First-principles data

Hf2S3 (C2/m); DFT-r2SCAN; net magnetic moment: 0.00 μB per atom
Pb2Sc6N3S2 (No. 166); DFT-r2SCAN; net magnetic moment: 0.00 μB per atom
ScCu4Al (No. 216); DFT-r2SCAN; net magnetic moment: 0.00 μB per atom
NiVO3 (P-1); r2SCAN+U; net magnetic moment: 0.00 μB per atom
Rb2AsSe2 (No. 12); HSE06+D3; net magnetic moment: 0.00 μB per atom
Co2VF6 (P42/mnm); r2SCAN+U; net magnetic moment: 0.00 μB per atom
ScZr2Pd2 (No. 139); DFT-r2SCAN; net magnetic moment: 0.00 μB per atom
Nb4SiSeS3 (I4/mcm); DFT-r2SCAN; net magnetic moment: 0.00 μB per atom
Rb3Mo2O8 (No. 15); r2SCAN+U (remark: the magnetic order is undecided); net magnetic moment: 0.08 μB per atom
MnZn15Ge16As24P8 (No. 1); HSEsol (remark: the magnetic order is undecided); net magnetic moment: 0.08 μB per atom
Zr2Co3Ir (No. 166); DFT-r2SCAN; net magnetic moment: 0.65 μB per atom
CuSbN2F6 (No. 62); r2SCAN+rVV10; net magnetic moment: 0.00 μB per atom
Cu2V4O11 (No. 12); DFT-HSE06; net magnetic moment: 0.00 μB per atom
Cu2CdSnTe2Se2 (Fmm2); r2SCAN+rVV10; net magnetic moment: 0.00 μB per atom
Hf(CN2)2 (No. 148); DFT-r2SCAN; net magnetic moment: 0.00 μB per atom
Ge3SiO8 (No. 154); DFT-HSE06; net magnetic moment: 0.00 μB per atom
La2Au2Ti3O10 (No. 64); DFT-HSE06; net magnetic moment: 0.00 μB per atom
Ca3Mg3Al10Te20 (No. 146); DFT-r2SCAN; net magnetic moment: 0.00 μB per atom
PbLa2Sb2Te2Se (No. 129); DFT-PBEsol; net magnetic moment: 0.00 μB per atom
MgTaN2 (No. 166); DFT-r2SCAN; net magnetic moment: 0.00 μB per atom
PdSnTe4 (No. 10); r2SCAN+rVV10; net magnetic moment: 0.00 μB per atom
ZnPt11Sn12Te12 (P1); r2SCAN+rVV10; net magnetic moment: 0.00 μB per atom
Mg2SnSe4 (No. 10); r2SCAN+rVV10; net magnetic moment: 0.00 μB per atom
HfNiGe (No. 216); r2SCAN+rVV10; net magnetic moment: 0.00 μB per atom
RbLi2Au4 (No. 123); DFT-r2SCAN; net magnetic moment: 0.00 μB per atom
Hf3NbC3N (Pm-3m); DFT-r2SCAN; net magnetic moment: 0.00 μB per atom
ScHfN2 (No. 164); DFT-r2SCAN; net magnetic moment: 0.00 μB per atom
Bi2Sb2Te3 (R-3m); r2SCAN+rVV10; net magnetic moment: 0.00 μB per atom
Ba4CaO5 (No. 166); r2SCAN+rVV10; net magnetic moment: 0.00 μB per atom
Lu20Pa3HfZrAl15C32 (No. 8); DFT-r2SCAN; net magnetic moment: 0.00 μB per atom
GaTaF6 (No. 13); r2SCAN+rVV10; net magnetic moment: 0.00 μB per atom
Ba2FeWO8 (No. 82); DFT-r2SCAN; net magnetic moment: 0.00 μB per atom